First-principles data

Task: estimate the r2SCAN+rVV10 shifted to the HSE06 gap result for TlP₂ (#14).
Answer: theoretical E_onset − Eg 0.37 eV, threshold energy for direct absorption of 10 per micrometer 1.80 eV, direct absorption coefficient at 589 nm 19 per μm and photovoltaic efficiency limit of a 0.5 μm film from direct optical transitions 12.3 %

Task: estimate the r2SCAN+U+rVV10 shifted to the HSE06 gap result for Tl₂MnBr₅ (#8).
Answer: theoretical E_onset − Eg 0.15 eV, threshold energy for direct absorption of 10 per micrometer 1.37 eV, direct absorption coefficient at 589 nm 15 per μm and photovoltaic efficiency limit of a 0.5 μm film from direct optical transitions 28.2 %

Task: estimate the r2SCAN+rVV10 shifted to the HSE06 gap result for LiTlCdTe₂ (#12).
Answer: theoretical E_onset − Eg 0.14 eV, threshold energy for direct absorption of 10 per micrometer 2.52 eV, direct absorption coefficient at 589 nm 0.23 per μm and photovoltaic efficiency limit of a 0.5 μm film from direct optical transitions 17.8 %

Q: What does r2SCAN shifted to the HSE06 gap give for PrSi₂P₆ (#36) (remark: 4f levels left out)?
A: The theoretical E_onset − Eg is 0.36 eV, the threshold energy for direct absorption of 10 per micrometer is 2.44 eV, the direct absorption coefficient at 589 nm is 2.8 per μm and the photovoltaic efficiency limit of a 0.5 μm film from direct optical transitions is 25.0 %.

Q: What does r2SCAN+rVV10 shifted to the HSE06 gap give for Cs₂Ce₂PaSe₆ (#12)?
A: The theoretical E_onset − Eg is 0.02 eV, the threshold energy for direct absorption of 10 per micrometer is 4.18 eV, the direct absorption coefficient at 589 nm is 0.00 per μm and the photovoltaic efficiency limit of a 0.5 μm film from direct optical transitions is 15.6 %.

Task: estimate the r2SCAN+U shifted to the HSE06 gap result for Sr₂LaMoO₆ (#14).
Answer: theoretical E_onset − Eg 0.46 eV, threshold energy for direct absorption of 10 per micrometer 3.29 eV, direct absorption coefficient at 589 nm 0.86 per μm and photovoltaic efficiency limit of a 0.5 μm film from direct optical transitions 11.4 %

Task: estimate the r2SCAN+rVV10 shifted to the HSE06 gap result for TcCl2F2 (Immm).
Answer: theoretical E_onset − Eg 0.28 eV, threshold energy for direct absorption of 10 per micrometer 3.59 eV, direct absorption coefficient at 589 nm 0.00 per μm and photovoltaic efficiency limit of a 0.5 μm film from direct optical transitions 6.6 %

Q: What does r2SCAN+rVV10 shifted to the HSE06 gap give for Hg₂GeS (#160)?
A: The theoretical E_onset − Eg is 0.64 eV, the threshold energy for direct absorption of 10 per micrometer is 1.32 eV, the direct absorption coefficient at 589 nm is 35 per μm and the photovoltaic efficiency limit of a 0.5 μm film from direct optical transitions is 8.8 %.

Task: estimate the r2SCAN+rVV10 shifted to the HSE06 gap result for BaHoAgSe₂S (#63) (remark: 4f levels left out).
Answer: theoretical E_onset − Eg 0.55 eV, threshold energy for direct absorption of 10 per micrometer 3.66 eV, direct absorption coefficient at 589 nm 0.00 per μm and photovoltaic efficiency limit of a 0.5 μm film from direct optical transitions 6.9 %

Q: What does r2SCAN shifted to the HSE06 gap give for MgSe₂ (#58)?
A: The theoretical E_onset − Eg is 0.35 eV, the threshold energy for direct absorption of 10 per micrometer is 2.94 eV, the direct absorption coefficient at 589 nm is 0.00 per μm and the photovoltaic efficiency limit of a 0.5 μm film from direct optical transitions is 13.9 %.

Q: What does r2SCAN shifted to the HSE06 gap give for Nb₄O₅ (#137)?
A: The theoretical E_onset − Eg is 0.08 eV, the threshold energy for direct absorption of 10 per micrometer is 1.18 eV, the direct absorption coefficient at 589 nm is 25 per μm and the photovoltaic efficiency limit of a 0.5 μm film from direct optical transitions is 27.5 %.

Task: estimate the r2SCAN shifted to the HSE06 gap result for FeV₂S₄ (#1).
Answer: theoretical E_onset − Eg 0.08 eV, threshold energy for direct absorption of 10 per micrometer 1.33 eV, direct absorption coefficient at 589 nm 37 per μm and photovoltaic efficiency limit of a 0.5 μm film from direct optical transitions 30.2 %

Q: What does r2SCAN shifted to the HSE06 gap give for IrNb₃(PO₄)₆ (#146)?
A: The theoretical E_onset − Eg is 0.02 eV, the threshold energy for direct absorption of 10 per micrometer is 2.44 eV, the direct absorption coefficient at 589 nm is 0.00 per μm and the photovoltaic efficiency limit of a 0.5 μm film from direct optical transitions is 12.7 %.

Task: estimate the r2SCAN shifted to the HSE06 gap result for Ba₂Zn₂P₂O (#12).
Answer: theoretical E_onset − Eg 0.55 eV, threshold energy for direct absorption of 10 per micrometer 2.81 eV, direct absorption coefficient at 589 nm 0.46 per μm and photovoltaic efficiency limit of a 0.5 μm film from direct optical transitions 15.2 %

Q: What does r2SCAN+rVV10 shifted to the HSE06 gap give for Li2Ga2Te3Se (C2)?
A: The theoretical E_onset − Eg is 0.14 eV, the threshold energy for direct absorption of 10 per micrometer is 3.02 eV, the direct absorption coefficient at 589 nm is 0.00 per μm and the photovoltaic efficiency limit of a 0.5 μm film from direct optical transitions is 7.2 %.

Task: estimate the r2SCAN shifted to the HSE06 gap result for CuV₃O₈ (#2).
Answer: theoretical E_onset − Eg 0.18 eV, threshold energy for direct absorption of 10 per micrometer 2.66 eV, direct absorption coefficient at 589 nm 0.00 per μm and photovoltaic efficiency limit of a 0.5 μm film from direct optical transitions 8.7 %

Task: estimate the r2SCAN+U shifted to the HSE06 gap result for ZnMnGe2O6 (C2/c).
Answer: theoretical E_onset − Eg 1.26 eV, threshold energy for direct absorption of 10 per micrometer 5.30 eV, direct absorption coefficient at 589 nm 0.00 per μm and photovoltaic efficiency limit of a 0.5 μm film from direct optical transitions 1.2 %

Q: What does r2SCAN+rVV10 shifted to the HSE06 gap give for ZrSeS (#11)?
A: The theoretical E_onset − Eg is 0.71 eV, the threshold energy for direct absorption of 10 per micrometer is 2.14 eV, the direct absorption coefficient at 589 nm is 5.8 per μm and the photovoltaic efficiency limit of a 0.5 μm film from direct optical transitions is 14.6 %.

Q: What does r2SCAN+U shifted to the HSE06 gap give for CaNiMoO(PO₄)₂ (#62)?
A: The theoretical E_onset − Eg is 0.10 eV, the threshold energy for direct absorption of 10 per micrometer is 3.91 eV, the direct absorption coefficient at 589 nm is 0.091 per μm and the photovoltaic efficiency limit of a 0.5 μm film from direct optical transitions is 9.9 %.

Q: What does r2SCAN shifted to the HSE06 gap give for Na₃Cu₂O₄ (#14)?
A: The theoretical E_onset − Eg is 0.14 eV, the threshold energy for direct absorption of 10 per micrometer is 2.11 eV, the direct absorption coefficient at 589 nm is 10 per μm and the photovoltaic efficiency limit of a 0.5 μm film from direct optical transitions is 20.0 %.

Task: estimate the r2SCAN shifted to the HSE06 gap result for Pb₄Hf₂Sb₂O₁₃ (#44).
Answer: theoretical E_onset − Eg 1.08 eV, threshold energy for direct absorption of 10 per micrometer 4.18 eV, direct absorption coefficient at 589 nm 0.00 per μm and photovoltaic efficiency limit of a 0.5 μm film from direct optical transitions 0.9 %

Q: What does r2SCAN+rVV10 shifted to the HSE06 gap give for RbK4AuP2 (P63/mmc)?
A: The theoretical E_onset − Eg is 0.50 eV, the threshold energy for direct absorption of 10 per micrometer is 2.28 eV, the direct absorption coefficient at 589 nm is 3.8 per μm and the photovoltaic efficiency limit of a 0.5 μm film from direct optical transitions is 20.9 %.

Q: What does r2SCAN+rVV10 shifted to the HSE06 gap give for CsCeHgTe₃ (#63)?
A: The theoretical E_onset − Eg is 0.71 eV, the threshold energy for direct absorption of 10 per micrometer is 3.12 eV, the direct absorption coefficient at 589 nm is 0.30 per μm and the photovoltaic efficiency limit of a 0.5 μm film from direct optical transitions is 8.7 %.

Task: estimate the r2SCAN+rVV10 shifted to the HSE06 gap result for Rb₂MnTiS₄ (#70).
Answer: theoretical E_onset − Eg 0.51 eV, threshold energy for direct absorption of 10 per micrometer 3.57 eV, direct absorption coefficient at 589 nm 0.00 per μm and photovoltaic efficiency limit of a 0.5 μm film from direct optical transitions 5.7 %

Q: What does r2SCAN shifted to the HSE06 gap give for Ca11GaP9 (Iba2)?
A: The theoretical E_onset − Eg is 0.20 eV, the threshold energy for direct absorption of 10 per micrometer is 2.54 eV, the direct absorption coefficient at 589 nm is 0.00 per μm and the photovoltaic efficiency limit of a 0.5 μm film from direct optical transitions is 13.8 %.

Q: What does r2SCAN+rVV10 shifted to the HSE06 gap give for RbPt₂Te₃ (#166)?
A: The theoretical E_onset − Eg is 0.03 eV, the threshold energy for direct absorption of 10 per micrometer is 1.66 eV, the direct absorption coefficient at 589 nm is 31 per μm and the photovoltaic efficiency limit of a 0.5 μm film from direct optical transitions is 29.8 %.

Q: What does r2SCAN+U shifted to the HSE06 gap give for Ca₄Fe₉O₁₇ (#1)?
A: The theoretical E_onset − Eg is 1.07 eV, the threshold energy for direct absorption of 10 per micrometer is 3.01 eV, the direct absorption coefficient at 589 nm is 3.8 per μm and the photovoltaic efficiency limit of a 0.5 μm film from direct optical transitions is 7.3 %.

Q: What does r2SCAN+rVV10 shifted to the HSE06 gap give for Na2MnThSe4 (P2/m)?
A: The theoretical E_onset − Eg is 0.69 eV, the threshold energy for direct absorption of 10 per micrometer is 3.48 eV, the direct absorption coefficient at 589 nm is 0.0052 per μm and the photovoltaic efficiency limit of a 0.5 μm film from direct optical transitions is 7.6 %.

Q: What does r2SCAN+U shifted to the HSE06 gap give for Sr₂FeWO₆ (strontium iron tungstate) (#2)?
A: The theoretical E_onset − Eg is 0.18 eV, the threshold energy for direct absorption of 10 per micrometer is 2.28 eV, the direct absorption coefficient at 589 nm is 0.12 per μm and the photovoltaic efficiency limit of a 0.5 μm film from direct optical transitions is 15.8 %.

Task: estimate the r2SCAN+rVV10 shifted to the HSE06 gap result for K₂InAsCl₆ (#146).
Answer: theoretical E_onset − Eg 0.03 eV, threshold energy for direct absorption of 10 per micrometer 2.34 eV, direct absorption coefficient at 589 nm 6.9 per μm and photovoltaic efficiency limit of a 0.5 μm film from direct optical transitions 28.7 %

Task: estimate the r2SCAN+rVV10 shifted to the HSE06 gap result for Zn₄AsPI₂ (#82).
Answer: theoretical E_onset − Eg 0.05 eV, threshold energy for direct absorption of 10 per micrometer 3.54 eV, direct absorption coefficient at 589 nm 0.00 per μm and photovoltaic efficiency limit of a 0.5 μm film from direct optical transitions 9.5 %

Task: estimate the r2SCAN shifted to the HSE06 gap result for RaLuAgS₃ (#12).
Answer: theoretical E_onset − Eg 0.62 eV, threshold energy for direct absorption of 10 per micrometer 3.60 eV, direct absorption coefficient at 589 nm 0.045 per μm and photovoltaic efficiency limit of a 0.5 μm film from direct optical transitions 11.5 %